{"compound": "underdense amorphous InGaZnO4 of density 4.75 g/cm³", "system": "In atom (bonded to 5 O; 3.79 Å from the defect) at an O vacancy (charge +2; the missing O was bonded to 2 In and 1 Ga; nearest metals Ga at 1.7 Å, In at 2.5 Å, In at 2.7 Å, Zn at 3.1 Å and In at 3.4 Å)", "method": "LAK on r2SCAN geometries", "remark": "such values missed their lab check, which had only other elements; a learned potential made the glass", "¹¹⁵In quadrupolar coupling constant C_Q [MHz]": 196}